| compound | symmetry | functional | result |
|---|---|---|---|
| Ba3Br2O4Pd2 | I4/mmm | r²SCAN+rVV10 | volume per atom 19.6 Å³/atom |
| SrMgCdP2 | P21/m | r²SCAN | hydrogenic donor ionization energy ED 45.2 meV; aB* of a hydrogen-like donor 9.8 Å; total (electronic + ionic) dielectric constant ε0 for screening of a point charge 15.1 |
| MgRb2Se2SiTe2(0 1 0) surface | Fmm2 | HSE06, as a correction to r²SCAN+rVV10 | HSE06 ionization potential 3.87 eV; EA (HSE06, most stable surface) 1.28 eV |
| Zn4Fe2Al3Ta3N12 | Pc | r²SCAN | volume per atom 11.9 Å³/atom |